Calculated properties

| crystal | symmetry | case | method | result | lab value |
|---|---|---|---|---|---|
| monoclinic Au15Cu2In2Nb | C2/m | - | hybrid DFT (HSE06) | crystallographic density D_x 16.32 g/cm3; energy relative to competing phases 7 meV/atom | - |
| Ga2Si2O7 | C2/m | - | DFT (r2SCAN) | crystallographic density D_x 4.47 g/cm3; energy relative to competing phases 60 meV/atom; atomization energy per atom 5.71 eV atom⁻¹ | - |
| Cu5O5N | P-1 | - | r2SCAN+U+rVV10 | crystallographic density D_x 5.63 g/cm3; energy relative to competing phases 99 meV/atom | - |
| rhombohedral Hf8N9Sc2Sn2 | R-3m | - | DFT (r2SCAN) | crystallographic density D_x 11.29 g/cm3; energy relative to competing phases 45 meV/atom; DOS(E_F) 0.23 per eV per atom | - |
| hexagonal InNi2Sb | P-6m2 | - | r2SCAN+rVV10 | crystallographic density D_x 8.70 g/cm3; energy relative to competing phases 41 meV/atom; atomization energy per atom 4.00 eV atom⁻¹; DOS(E_F) 0.49 per eV per atom | - |
| monoclinic Ac6O13Zn4 | Cm | - | r2SCAN+U | crystallographic density D_x 8.93 g/cm3; energy relative to competing phases 70 meV/atom | - |
| orthorhombic NaS4SiSr4 | Pban | - | DFT (r2SCAN) | crystallographic density D_x 3.27 g/cm3; atomization energy per atom 4.43 eV atom⁻¹ | - |
| SrHgO2 | R-3m | - | DFT (r2SCAN) | crystallographic density D_x 6.57 g/cm3; atomization energy per atom 3.84 eV atom⁻¹ | - |
| tetragonal Hg3S2Se4Zn3 | I-42d | - | DFT (r2SCAN) | crystallographic density D_x 6.60 g/cm3; energy relative to competing phases 44 meV/atom; atomization energy per atom 2.37 eV atom⁻¹ | - |
| triclinic Co3Mo2Nb2NiSi4 | P1 | - | DFT (r2SCAN) | crystallographic density D_x 8.06 g/cm3; energy relative to competing phases 37 meV/atom; atomization energy per atom 5.68 eV atom⁻¹; DOS(E_F) 0.61 per eV per atom | - |
| rhombohedral GaInSe3 | R3m | - | r2SCAN+rVV10 | crystallographic density D_x 5.55 g/cm3; energy relative to competing phases 20 meV/atom; atomization energy per atom 3.43 eV atom⁻¹ | - |
| Ca3Zn4 | Immm | - | DFT (r2SCAN) | crystallographic density D_x 3.73 g/cm3; energy relative to competing phases 17 meV/atom; atomization energy per atom 2.00 eV atom⁻¹; DOS(E_F) 0.78 per eV per atom | - |
| orthorhombic Ti4Nb4C4N4H | Imm2 | NM calculation | DFT (r2SCAN) | crystallographic density D_x 6.53 g/cm3; atomization energy per atom 6.68 eV atom⁻¹; DOS(E_F) 0.371 per eV per atom | - |
| CuAlF6 | C2/m | - | r2SCAN+rVV10 | crystallographic density D_x 3.90 g/cm3; energy relative to competing phases 141 meV/atom; atomization energy per atom 4.31 eV atom⁻¹ | - |
| ScTiCN | P4/mmm | - | DFT (r2SCAN) | crystallographic density D_x 4.59 g/cm3; energy relative to competing phases 103 meV/atom; atomization energy per atom 6.76 eV atom⁻¹; DOS(E_F) 0.07 per eV per atom | - |
| Sr2RuH6 | Fm-3m | - | DFT (r2SCAN) | crystallographic density D_x 4.29 g/cm3; energy relative to competing phases -260 meV/atom; atomization energy per atom 3.36 eV atom⁻¹ | density = 4.25 g/cm³ (fluorite-type metal lattice) |
| orthorhombic Ba3Fe2O7 | Ccce | - | r2SCAN+U | crystallographic density D_x 6.23 g/cm3; energy relative to competing phases 12 meV/atom | - |
| trigonal PaPo2 | P-3m1 | - | r2SCAN+D4 | crystallographic density D_x 8.68 g/cm3; energy relative to competing phases 29 meV/atom | - |
| NiAs-type PtSn | P63/mmc | - | DFT-PBEsol | crystallographic density D_x 13.01 g/cm3; DOS(E_F) 0.36 per eV per atom | density = 13.18 g/cm³ (niggliite, nickeline group) |
| Cs6K2Zr4Ti12O35Te | P1 | - | DFT (r2SCAN) | crystallographic density D_x 3.83 g/cm3; atomization energy per atom 6.19 eV atom⁻¹ | - |
| V6O11 | P-1 | - | r2SCAN+U | crystallographic density D_x 4.65 g/cm3; energy relative to competing phases 0 meV/atom | - |
| TiTaC | F-43m | - | DFT (r2SCAN) | crystallographic density D_x 9.85 g/cm3; energy relative to competing phases 94 meV/atom; atomization energy per atom 7.39 eV atom⁻¹; DOS(E_F) 0.69 per eV per atom | - |
| trigonal C36La7O6 | P-31m | - | r2SCAN+rVV10 | crystallographic density D_x 4.20 g/cm3; energy relative to competing phases 32 meV/atom; atomization energy per atom 7.42 eV atom⁻¹; DOS(E_F) 0.20 per eV per atom | - |
| orthorhombic Ca6CrFeN6 | Amm2 | - | DFT (r2SCAN) | crystallographic density D_x 3.35 g/cm3; energy relative to competing phases 17 meV/atom; atomization energy per atom 4.53 eV atom⁻¹ | - |
| orthorhombic H5Ni2Zr2 | Amm2 | - | DFT (r2SCAN) | crystallographic density D_x 6.53 g/cm3; energy relative to competing phases 30 meV/atom; atomization energy per atom 4.07 eV atom⁻¹; DOS(E_F) 0.32 per eV per atom | - |
| rhombohedral AsS3Sm3 | R3c | - | r2SCAN+rVV10 | crystallographic density D_x 6.64 g/cm3; energy relative to competing phases 26 meV/atom | - |
| rhombohedral Al3NiZr2 | R-3m | - | DFT (r2SCAN) | crystallographic density D_x 5.37 g/cm3; energy relative to competing phases 8 meV/atom; atomization energy per atom 5.10 eV atom⁻¹; DOS(E_F) 0.27 per eV per atom | - |
| rhombohedral CaMg3Te4 | R-3m | - | r2SCAN+rVV10 | crystallographic density D_x 4.71 g/cm3; energy relative to competing phases 37 meV/atom; atomization energy per atom 3.41 eV atom⁻¹ | - |
| tetragonal AsSc3Se | P4/nmm | - | DFT-PBEsol | crystallographic density D_x 4.95 g/cm3; energy relative to competing phases 30 meV/atom; DOS(E_F) 0.74 per eV per atom | - |
| ThCr2Si2-type Co2LaP2 | I4/mmm | - | DFT (r2SCAN) | crystallographic density D_x 6.64 g/cm3; energy relative to competing phases -8 meV/atom; atomization energy per atom 5.04 eV atom⁻¹; DOS(E_F) 0.49 per eV per atom | - |
| orthorhombic Dy3Si4Sr | Pmmn | - | r2SCAN+rVV10 | crystallographic density D_x 6.30 g/cm3; energy relative to competing phases 28 meV/atom; DOS(E_F) 0.44 per eV per atom | - |
| monoclinic F47ISb16 | Cm | NM calculation | optB86b-vdW | crystallographic density D_x 4.59 g/cm3 | - |